Computed values

orthorhombic Na2MgS2 [Ibam] / r2SCAN / r2SCAN band gap without spin-orbit coupling: 3.45 eV
Ti4Ta2C5 [C2/m] / r2SCAN / size of the Ta NMR quadrupolar coupling C_Q: 1765 MHz / highest nuclear quadrupole resonance frequency of tantalum: 376 MHz
orthorhombic Y4Pt3Zn [Imm2] / r2SCAN / electronic DOS at the Fermi energy: 0.65 per eV per atom
monoclinic Sr6RhAu2 [P21/c] / r2SCAN / calculated electronic band gap: 0.00 eV
FrSc5S8 [C2/m] / r²SCAN shifted to the HSE06 gap / calculated energy difference ΔE (absorption onset minus band gap): 0.43 eV / optical absorption edge at 10 μm⁻¹ (direct transitions only): 3.36 eV / absorption coefficient at 589 nm from direct transitions: 0.00 per μm / η_max of an ideal 0.5 μm thick solar cell (direct transitions only): 4.4 %
monoclinic FePt3Zn [C2/c] / r2SCAN / G: 64.2 GPa / elastic modulus: 175 GPa / ν: 0.36 / crystallographic density D_x: 16.3 g/cm³ / modulus of hydrostatic compression: 212 GPa / universal anisotropy index A^U: 1.7
cubic RhPdCuSb [F-43m] / r2SCAN / perceptual lightness L*: 72 / a* (CIELAB colour): 4 / CIE b*: 10 / CIELAB chroma C*: 11
YZr4Ru5 [P4/mmm] / r2SCAN / wavelength of the reflectance dip: 480 nm / reflectance at the dip: 46 %
tetragonal Hf3Pt12Al [P4/mmm] / r2SCAN / optical dielectric constant (real part, 633 nm): 18 / imaginary permittivity ε″ at 633 nm: 39
monoclinic Sr5SnTe6 [C2/m] / r²SCAN+rVV10 / VB1–VB2 splitting: 0.21 eV
hexagonal LaPt3AuB [P6/mmm] / r2SCAN / N(E_F) with SOC: 0.38 per eV per atom
Sc2Co2Zn [C2/c] / r2SCAN / average QTAIM atomic volume of Sc: 11.5 Å3 / average QTAIM atomic volume of Co: 18.9 Å3 / average QTAIM atomic volume of Zn: 17.8 Å3